According to HSE06, Ga-site Sc complexed with Ga-site Be in wurtzite gallium nitride (P6_3mc) (net spin 1 μB at charge 0 and 0 μB at charge -1) (remark: such values missed their lab check) has an effective phonon energy ħΩ in charge state 0, along the 0/-1 configuration coordinate of 34 meV, a Franck–Condon relaxation energy in charge state -1 after a vertical transition from charge state 0 of 1.12 eV, a Huang–Rhys S of the final charge state -1 after a vertical transition at the geometry of charge state 0 of 23, an effective phonon energy ħΩ in charge state -1, along the 0/-1 configuration coordinate of 45 meV and a FWHM at 0 K of the luminescence from electron capture by a centre of charge 0 of 0.44 eV.

At the DD-r²SCAN level, a Li interstitial complexed with Hf-site Sr in monoclinic hafnium oxide (net spin 0 μB at charge +1 and 1 μB at charge 0) (remark: one charge is never the lowest (negative U); one vibration describes it poorly; such values missed their lab check) shows an effective phonon energy ħΩ in charge state +1, along the +1/0 configuration coordinate of 62 meV, a Huang–Rhys S of the final charge state 0 after a vertical transition at the geometry of charge state +1 of 110 and an effective phonon energy ħΩ in charge state 0, along the +1/0 configuration coordinate of 41 meV.

At the HSE06 level, Si-site Sn complexed with O-site S in alpha-quartz silica (P3_221) (net spin 0 μB at charge +2 and 1 μB at charge +1, in a metastable form at charge +2) (remark: it has rearranged away from the named sites; one charge is never the lowest (negative U); one vibration describes it poorly; such values missed their lab check) shows an effective phonon energy ħΩ in charge state +2, along the +2/+1 configuration coordinate of 27 meV, a Huang–Rhys S of the final charge state +1 after a vertical transition at the geometry of charge state +2 of 170, an effective phonon energy ħΩ in charge state +1, along the +2/+1 configuration coordinate of 19 meV and a FWHM at 0 K of the luminescence from electron capture by a centre of charge +2 of 0.50 eV.

According to DD-r²SCAN, Ti-site Y in rutile (titanium dioxide) (net spin 1 μB at charge 0 and 0 μB at charge -1) (remark: depends on the cell's size; such values missed their lab check) has an effective phonon energy ħΩ in charge state 0, along the 0/-1 configuration coordinate of 33 meV, a Franck–Condon relaxation energy in charge state -1 after a vertical transition from charge state 0 of 1.38 eV, a Huang–Rhys S of the final charge state -1 after a vertical transition at the geometry of charge state 0 of 33, an effective phonon energy ħΩ in charge state -1, along the 0/-1 configuration coordinate of 36 meV and a FWHM at 0 K of the luminescence from electron capture by a centre of charge 0 of 0.58 eV.